orthorhombic ZnSnCd2O4 (space group No. 38), P = 2 GPa
functional: MACE-MPA-0+D3(BJ) (machine-learned potential)
volume per atom: 14 Å3/atom

orthorhombic Ga2B2N3Sb (space group No. 25), P = 2 GPa
functional: rev-vdW-DF2
remark: doubtful
b: 6.015 Å